Ba₃CaTe₄ (space group P4/mmm, no. 123) by PET-OMat-S (machine-learned potential) -> lowest optical phonon at the zone centre (negative if imaginary) 29.44 cm⁻¹
TlNbF₈ (space group Amm2, no. 38) by SevenNet-0 (machine-learned potential) -> lowest optical phonon at the zone centre (negative if imaginary) 23.96 cm⁻¹
Rh₂Co₃PtAl₂ (space group Pmmm, no. 47) by MACE-MPA-0 (machine-learned potential) -> lowest optical phonon at the zone centre (negative if imaginary) 73.09 cm⁻¹
GeSc2Te4 (space group I-4m2) by PET-OMAD-S (machine-learned potential) -> lowest optical phonon at the zone centre (negative if imaginary) -28.91 cm⁻¹
InGaAlSb₃ (space group Cm, no. 8), under uniaxial strain of +1.5% in the [001] direction by DFT-HSE06 -> lowest optical phonon at the zone centre (negative if imaginary) 52.30 cm⁻¹
Sc₄AuCu₂Zn (space group R3̄m, no. 166) by PET-MAD-S 1.6 (machine-learned potential) -> lowest optical phonon at the zone centre (negative if imaginary) 55.26 cm⁻¹
Mg₄ZnTe₅ (space group R3m, no. 160) by PET-OMAD-S (machine-learned potential) -> lowest optical phonon at the zone centre (negative if imaginary) 20.58 cm⁻¹
LiTa₃O₈ (space group P2₁/c, no. 14) by DFT-PBEsol -> lowest optical phonon at the zone centre (negative if imaginary) 46.50 cm⁻¹, mean electronic relative permittivity 5.133, long-wavelength refractive index (mean over directions) 2.266
MgCuP (space group P4/nmm, no. 129) by BEEF-vdW -> lowest optical phonon at the zone centre (negative if imaginary) 115.3 cm⁻¹
FeCoNi₃ (space group R3m, no. 160) by PET-OMat-S (machine-learned potential) -> lowest optical phonon at the zone centre (negative if imaginary) 87.71 cm⁻¹
WMo7 (space group Fm-3m) by DFT-PBEsol -> lowest optical phonon at the zone centre (negative if imaginary) 19.80 cm⁻¹
TiNb₃B₄ (space group Pmm2, no. 25) by DFT-PBEsol -> lowest optical phonon at the zone centre (negative if imaginary) 161.6 cm⁻¹
Sr₄PbO₅ (space group I4/mmm, no. 139) by SevenNet-l3i5 (machine-learned potential) -> lowest optical phonon at the zone centre (negative if imaginary) -205.7 cm⁻¹
Ti₂Ni₇ (space group C2/m, no. 12) by SevenNet-l3i5 (machine-learned potential) -> lowest optical phonon at the zone centre (negative if imaginary) 35.83 cm⁻¹
YLuIn₂Al₄ (space group P4/mmm, no. 123) by DFT-r2SCAN -> lowest optical phonon at the zone centre (negative if imaginary) 84.12 cm⁻¹
MoCo₆Ti₅ (space group Cmmm, no. 65) by PET-OMat-S (machine-learned potential) -> lowest optical phonon at the zone centre (negative if imaginary) 111.6 cm⁻¹
La2InGaC2O2 (space group P3m1) by DFT-PBEsol -> lowest optical phonon at the zone centre (negative if imaginary) 64.67 cm⁻¹
Mn₃FeNi₂ (space group P4/mmm, no. 123) by MEAM (force field) -> lowest optical phonon at the zone centre (negative if imaginary) 131.8 cm⁻¹
MnGe₂SeTe₂ (space group I4/mmm, no. 139) by PET-OMat-S (machine-learned potential) (remark: not the ground state) -> lowest optical phonon at the zone centre (negative if imaginary) -82.16 cm⁻¹
Cd₂Zn₅Se₇ (space group R3m, no. 160) by Stillinger-Weber (force field) -> lowest optical phonon at the zone centre (negative if imaginary) 27.81 cm⁻¹
NaTlMnH₆ (space group F4̄3m, no. 216) by MACE-MPA-0 (machine-learned potential) (remark: not the ground state) -> lowest optical phonon at the zone centre (negative if imaginary) -319.4 cm⁻¹
Ir₃PtPd₃Al (space group C2/c, no. 15) by DFT-PBEsol -> lowest optical phonon at the zone centre (negative if imaginary) 68.18 cm⁻¹
B₅P₂AsSb₂ (space group Imm2, no. 44) by DFT-PBEsol -> lowest optical phonon at the zone centre (negative if imaginary) 97.90 cm⁻¹
Ba₂CaSe₂F₂ (space group P4̄m2, no. 115) by DFT-PBEsol -> lowest optical phonon at the zone centre (negative if imaginary) 56.36 cm⁻¹, mean electronic relative permittivity 4.207, long-wavelength refractive index (mean over directions) 2.051, birefringence (extraordinary less ordinary index) -0.103
tetragonal tungsten bronze K₂LaNb₅O₁₅ (space group P4/mbm, no. 127), ε_biax = -2.4% in the (001) plane by DFT-r2SCAN -> lowest optical phonon at the zone centre (negative if imaginary) -251.4 cm⁻¹, mean electronic relative permittivity 5.421, long-wavelength refractive index (mean over directions) 2.328, birefringence (extraordinary less ordinary index) 0.070
NbMoMgC (space group P-3m1) by PET-OMAD-S (machine-learned potential) -> lowest optical phonon at the zone centre (negative if imaginary) 53.93 cm⁻¹
PdCr₂Te₄ (space group C2/m, no. 12) by PET-OMat-S (machine-learned potential) (remark: not the ground state) -> lowest optical phonon at the zone centre (negative if imaginary) 62.94 cm⁻¹
Al2Ga2SSe5 (space group Cm) by PET-MAD-S 1.6+D3(BJ) (machine-learned potential) -> lowest optical phonon at the zone centre (negative if imaginary) -74.01 cm⁻¹
HfCuSiP (space group P4/nmm, no. 129) by GAM -> lowest optical phonon at the zone centre (negative if imaginary) 116.2 cm⁻¹
NaAl2S3I (space group Cm) by PET-OMat-S (machine-learned potential) -> lowest optical phonon at the zone centre (negative if imaginary) 37.45 cm⁻¹
BaCu₂TiS₄ (space group I222, no. 23) by MACE-MPA-0 (machine-learned potential) -> lowest optical phonon at the zone centre (negative if imaginary) -35.50 cm⁻¹
C₆H₁₆Al₂Cl₄N₂ (space group P1̄, no. 2), external pressure of 0.5 GPa by rVV10 -> lowest optical phonon at the zone centre (negative if imaginary) 52.23 cm⁻¹